GGA-PBEsol run on In4NP3 (R3m) finished: E_form = -0.03 eV per atom